Ag5Cu4 in P31m by DFT (r2SCAN) → electronic DOS in a window of about ±0.2 eV centered on the Fermi energy 0.238 states/eV per atom
trigonal Rh$_2$Pd in P$\bar{3}$m1, (0001) surface plane, 13.2 Å film by r2SCAN+SOC → electronic DOS in a window of about ±0.2 eV centered on the Fermi energy 1.823 states/eV per atom
monoclinic Ta$_2$NbW$_2$Mo$_4$ in C2/m, (1 0 0) surface plane, 19.3 Å film by DFT (r2SCAN) → electronic DOS in a window of about ±0.2 eV centered on the Fermi energy 0.592 states/eV per atom
orthorhombic BaZnIn$_4$ in Cmcm, (1 1 0) surface plane, 9.0 Å film by hybrid DFT (HSE06) (remark: doubtful) → electronic DOS in a window of about ±0.2 eV centered on the Fermi energy 0.322 states/eV per atom
TiRu3Al2 in P-3m1 by DFT (r2SCAN) → electronic DOS in a window of about ±0.2 eV centered on the Fermi energy 0.562 states/eV per atom
tetragonal Mn$_4$RhCo$_3$ in I4/mmm, (1 0 0) surface plane, 4.0 Å film by PBEsol+SOC → electronic DOS in a window of about ±0.2 eV centered on the Fermi energy 1.206 states/eV per atom, largest local magnetic moment (spin contribution) 3.863 Bohr magnetons, largest single-atom μ$_{orb}$ (magnitude) 0.141 Bohr magnetons
tetragonal Nb$_2$Te in P4/nmm, two-dimensional structure, 2 layers by rVV10 → electronic DOS in a window of about ±0.2 eV centered on the Fermi energy 0.771 states/eV per atom
hexagonal Nb$_4$GaC$_2$P in P$\bar{6}$m2, (11$\bar{2}$0) surface plane, 6.4 Å film by DFT-PBEsol → electronic DOS in a window of about ±0.2 eV centered on the Fermi energy 0.675 states/eV per atom
tetragonal Ca$_6$ZnGa in I4/mmm, (1 0 0) surface plane, 5.2 Å film by DFT (r2SCAN) → electronic DOS in a window of about ±0.2 eV centered on the Fermi energy 0.738 states/eV per atom
monoclinic Ti$_4$TaAl$_5$ in P2/m, (1 1 0) surface plane, 7.7 Å film by DFT-PBEsol → electronic DOS in a window of about ±0.2 eV centered on the Fermi energy 0.994 states/eV per atom
Heusler VRu$_2$Ga by DFT (r2SCAN) → electronic DOS in a window of about ±0.2 eV centered on the Fermi energy 0.140 states/eV per atom
tetragonal TiNbRu$_2$ in P4/mmm, (1 1 0) surface plane, 10.8 Å film by hybrid DFT (HSE06) (remark: doubtful) → electronic DOS in a window of about ±0.2 eV centered on the Fermi energy 0.416 states/eV per atom